AgNi in No. 166 by r²SCAN -> net magnetic moment μ 0.22 μB per atom
FeO3Sb in No. 161 by HSE -> net magnetic moment μ 0.00 μB per atom
Lu3VO7 in C2221 by r²SCAN -> net magnetic moment μ 0.00 μB per atom
CEuO3 in No. 160, 6 GPa by GGA-PBE -> net magnetic moment μ 1.40 μB per atom
Al2La3O9Ti in No. 65, biaxial ε_∥ = +0.8%, (001) plane by GGA-PBEsol -> net magnetic moment μ 0.06 μB per atom
Ru5Ti3 in No. 229 by LDA -> net magnetic moment μ 0.15 μB per atom
CrHf3Mo2N6 in No. 156 by GGA-PBE (remark: not the ground state) -> net magnetic moment μ 0.17 μB per atom
B2 MnPd by revPBE (remark: not the ground state) -> net magnetic moment μ 2.24 μB per atom
K2HgNiF6 in Fm-3m by r²SCAN -> net magnetic moment μ 0.00 μB per atom
Sr2HfFeO6 in Fm-3m, +1.6% biaxial strain in the (001) plane by r²SCAN (remark: doubtful) -> net magnetic moment μ 0.40 μB per atom
Fe6Ga6Hf in No. 71, biaxial ε_∥ = -1.5%, (001) plane by LAK -> net magnetic moment μ 1.06 μB per atom
NiO, two-dimensional structure, constrained to the SnO lattice by LDA+U -> net magnetic moment μ 0.70 μB per atom
SbSe4V in No. 187 by LDA -> net magnetic moment μ 0.13 μB per atom
IrCo3 in Cmmm by TPSS -> net magnetic moment μ 1.35 μB per atom
Bi2FeO6Ru in No. 146, under uniaxial strain of -1.6% in the [0001] direction by GGA-PBEsol -> net magnetic moment μ 0.39 μB per atom
ZrTiCu2 in P4mm by r²SCAN -> net magnetic moment μ 0.45 μB per atom
Pb2MgFeO4 in Pmmm by GGA-PBEsol -> net magnetic moment μ 0.37 μB per atom
Ni2PdPt in No. 12, under uniaxial strain of -2% in the [100] direction by GGA-PBEsol -> net magnetic moment μ 0.51 μB per atom
AgCuV2O4 in Cm by r²SCAN -> net magnetic moment μ 0.50 μB per atom
AuMnSb in No. 119 by LDA -> net magnetic moment μ 0.00 μB per atom
CoNi2Pd in No. 160 by GGA-PBEsol -> net magnetic moment μ 0.81 μB per atom
AsBiMn2O6 in No. 146, constrained to the BiMn2SbO6 lattice by GGA-PBE -> net magnetic moment μ 0.80 μB per atom
MgNi3O8Si2 in No. 164 by r²SCAN -> net magnetic moment μ 0.00 μB per atom
F6FeKMg in No. 74 by r²SCAN -> net magnetic moment μ 0.00 μB per atom
tetragonal FeTe in P4/nmm by LDA -> net magnetic moment μ 1.15 μB per atom
CoMn6O12Sb in No. 1 by PBE+U -> net magnetic moment μ 1.30 μB per atom
Sr2RuFeO6 in P4/mmm, +1.5% uniaxial strain along [110] by rSCAN -> net magnetic moment μ 0.70 μB per atom
Nb2O9PtV2 in No. 36 by PBE+U -> net magnetic moment μ 0.00 μB per atom
C3Si3Sn2Ti2 in No. 156 by GGA-PBE -> net magnetic moment μ 0.07 μB per atom
cubic CsF3Mn in No. 221, constrained to the CsCdF3 lattice by GGA-PBE -> net magnetic moment μ 1.00 μB per atom
Li2Ni3SbO8 in R-3m, +4.5% biaxial strain in the (0001) plane by GGA-PBEsol -> net magnetic moment μ 0.21 μB per atom
Cs2CrVF10 in Pmc21 by r²SCAN -> net magnetic moment μ 0.00 μB per atom